compound  system  method  remark  ¹⁷O quadrupole coupling constant (C_Q) [MHz]
underdense amorphous InGaZnO4 of density 4.75 g/cm³  O atom (bonded to 1 Ga and 2 Zn at 1.83 to 1.92 Å), quenched structure 2, no defects  r2SCAN with semicore states  such values missed their lab check; a learned potential made the glass  5.04